DFT results

monoclinic Zr₃CN₂ in No. 12 was studied in DFT-PBE, where its shortest bond length from C to its first coordination sphere equals 2.291 Å and its largest C–ligand distance in the first coordination shell equals 2.335 Å.
monoclinic Si₄CGe₃ in No. 6 was studied in DFT-PBE, where its shortest bond length from C to its first coordination sphere equals 1.933 Å and its largest C–ligand distance in the first coordination shell equals 2.221 Å.
Within DFT-PBE, monoclinic Ni₂TeCS₂ in No. 4 is found to have a shortest bond length from C to its first coordination sphere of 1.710 Å and a largest C–ligand distance in the first coordination shell of 2.088 Å.
Within DFT-r2SCAN, monoclinic ordered Ta₀.₆Nb₀.₄C in No. 12 is found to have a shortest bond length from C to its first coordination sphere of 2.213 Å and a largest C–ligand distance in the first coordination shell of 2.263 Å.
Within DFT-r2SCAN, monoclinic HfZr₂MoC₂N₂ in No. 8 is found to have a shortest bond length from C to its first coordination sphere of 2.206 Å and a largest C–ligand distance in the first coordination shell of 2.444 Å.
Si2CGe in Cm was studied in DFT-PBEsol, where its shortest bond length from C to its first coordination sphere equals 1.904 Å and its largest C–ligand distance in the first coordination shell equals 1.992 Å.
Si6C5Ge in Cm was studied in DFT-PBEsol, where its shortest bond length from C to its first coordination sphere equals 1.879 Å and its largest C–ligand distance in the first coordination shell equals 2.003 Å.
monoclinic Y₂C₂N₄O in No. 15 was studied in DFT-PBE, where its shortest bond length from C to its first coordination sphere equals 1.231 Å and its largest C–ligand distance in the first coordination shell equals 1.239 Å.
monoclinic SnSi₆C₃ in No. 8 was studied in DFT-r2SCAN, where its shortest bond length from C to its first coordination sphere equals 1.693 Å and its largest C–ligand distance in the first coordination shell equals 1.933 Å.
monoclinic CSi₇ in No. 8 was studied in DFT-PBEsol, where its shortest bond length from C to its first coordination sphere equals 1.910 Å and its largest C–ligand distance in the first coordination shell equals 2.082 Å.
Within DFT-PBE, monoclinic ordered Ta₀.₅Nb₀.₅C in No. 8 is found to have a shortest bond length from C to its first coordination sphere of 2.224 Å and a largest C–ligand distance in the first coordination shell of 2.258 Å.
Within DFT-PBEsol, monoclinic ScNi₆C₂Te₂ in No. 6 is found to have a shortest bond length from C to its first coordination sphere of 1.805 Å and a largest C–ligand distance in the first coordination shell of 2.030 Å.
monoclinic ordered Sn₀.₂Si₀.₈C in No. 8 was studied in DFT-PBEsol, where its shortest bond length from C to its first coordination sphere equals 1.856 Å and its largest C–ligand distance in the first coordination shell equals 2.153 Å.
monoclinic Ge₃Si₂C in No. 8 was studied in DFT-PBEsol, where its shortest bond length from C to its first coordination sphere equals 1.886 Å and its largest C–ligand distance in the first coordination shell equals 2.109 Å.
Within DFT-PBEsol, monoclinic C₂Si₃ in No. 8 is found to have a shortest bond length from C to its first coordination sphere of 1.572 Å and a largest C–ligand distance in the first coordination shell of 1.923 Å.
monoclinic SnSi₅C₆ in No. 8 was studied in DFT-PBE, where its shortest bond length from C to its first coordination sphere equals 1.837 Å and its largest C–ligand distance in the first coordination shell equals 2.150 Å.
Within DFT-PBEsol, monoclinic GeC₃Si₆ in No. 8 is found to have a shortest bond length from C to its first coordination sphere of 1.577 Å and a largest C–ligand distance in the first coordination shell of 2.027 Å.
Within DFT-PBE, Ta3WC4 in C2/m is found to have a shortest bond length from C to its first coordination sphere of 2.204 Å and a largest C–ligand distance in the first coordination shell of 2.260 Å.
monoclinic TaNb₂W₃C₅ in No. 8 was studied in DFT-r2SCAN, where its shortest bond length from C to its first coordination sphere equals 2.061 Å and its largest C–ligand distance in the first coordination shell equals 2.267 Å.
monoclinic Sn₂C₃Si₃ in No. 8 was studied in DFT-r2SCAN, where its shortest bond length from C to its first coordination sphere equals 1.541 Å and its largest C–ligand distance in the first coordination shell equals 2.246 Å.
VCrB7C in Pm was studied in DFT-PBEsol, where its shortest bond length from C to its first coordination sphere equals 1.689 Å and its largest C–ligand distance in the first coordination shell equals 1.783 Å.
Within DFT-PBEsol, monoclinic Ta₃VC₄ in No. 11 is found to have a shortest bond length from C to its first coordination sphere of 2.092 Å and a largest C–ligand distance in the first coordination shell of 2.246 Å.
Within DFT-r2SCAN, monoclinic ZrTa₃C₄ in No. 12 is found to have a shortest bond length from C to its first coordination sphere of 2.216 Å and a largest C–ligand distance in the first coordination shell of 2.319 Å.
monoclinic GeC₅Si₂ in No. 8 was studied in DFT-r2SCAN, where its shortest bond length from C to its first coordination sphere equals 1.577 Å and its largest C–ligand distance in the first coordination shell equals 2.013 Å.
Within DFT-PBE, monoclinic TiTa₄NbC₆ in No. 8 is found to have a shortest bond length from C to its first coordination sphere of 2.184 Å and a largest C–ligand distance in the first coordination shell of 2.271 Å.